With PBEsol, we obtain for MoSi (space group P-6m2) a D(E) averaged from about 0.4 eV below to about 0.4 eV above EF of 0.421 states/eV per atom. Calculations on WHf3Se8 (space group Pmm2) with vdW-DF-cx yield a D(E) averaged from about 0.4 eV below to about 0.4 eV above EF of 0.432 states/eV per atom. Calculations on a Si_i^0 center in WSiC2 (space group P6_3mc) (32-atom cell) with PBE yield a D(E) averaged from about 0.4 eV below to about 0.4 eV above EF of 0.353 states/eV per atom. With PBEsol, we obtain for NiCuAl2 (space group P4/mmm) a D(E) averaged from about 0.4 eV below to about 0.4 eV above EF of 0.241 states/eV per atom.